First-principles data

clean m-HfO2(001), Si atom (bonded to 4 H, and to O and Hf of the surface) of intact adsorbed SiH4, surface concentration Γ = 0.95 nm⁻² by r2SCAN+rVV10 (remark: the surface is metastable, as it has a lower form; at best metastable, as a reacted form is lower; a bond of the surface opens) => shortest Si–H bond 1.47 Å, longest Si–H bond length 1.66 Å, Si–O(surf) bond length 1.68 Å, Si–Hf(surf) bond length 2.93 Å, perpendicular height above the outermost heavy atom of the adsorbate-free substrate 0.8 Å
AlN(10-10) with one OH on each surface Al atom and one H on each surface N atom, Si atom (bonded to 2 H and 2 Cl, and to O of the surface) of intact adsorbed SiH2Cl2, surface concentration Γ = 1.08 nm⁻² by r2SCAN+rVV10 (remark: the surface is metastable, as it has a lower form) => shortest Si–H bond 1.46 Å, longest Si–H bond length 1.47 Å, shortest Si–Cl bond 2.26 Å, longest Si–Cl bond length 2.31 Å, Si–O(surf) bond length 1.71 Å, perpendicular height above the outermost heavy atom of the adsorbate-free substrate 1.6 Å